Calculated properties

According to vdW-DF-cx, a nanosheet of BAs (boron monoarsenide) (P6₃/mmc) (1L nanosheet) has a formation energy of 0.55 eV per atom.